HISS run on TiWO5 (space group Cm), (010)-oriented surface, film 3.8 angstroms in thickness finished: electron affinity = 3.53 eV
BEEF-vdW run on La2MnNiO6 (space group P21/c), (010) surface, 10.8 Å film finished: electron affinity = 4.83 eV
r2SCAN+rVV10 run on Mn2GeI6, neutral antisite manganese on the germanium sublattice (Mn_{Ge}) in a sheet, 36-atom simulation cell (remark: not the ground state) finished: electron affinity = 3.66 eV
r2SCAN run on NbAsO5 (niobyl arsenate) (space group P4/n), (100)-oriented surface, film 16.5 angstroms in thickness finished: electron affinity = 5.39 eV
PBEsol run on Cd3ZnS3Te (space group R3m), (11-20) surface, 8.3 Å film finished: electron affinity = 4.51 eV
PBEsol+U run on Na4UO5 (space group I4/m), (001) surface, 6.9 Å film finished: electron affinity = 1.33 eV
HISS run on Cu2GeSe3 (space group Cmc21), (100) surface, 11.7 Å film finished: electron affinity = 4.00 eV
rVV10 run on CoAlCl6 (space group C2), 2D sheet, 3L finished: electron affinity = 5.74 eV